Simulation summary

MVS gives NbCrPt6 in P4/mmm a total magnetic moment per atom of 0.49 μ_B/atom.
BLYP predicts that MgFeCl6 in R-3, #148 has a total magnetic moment per atom of 0.50 μ_B/atom.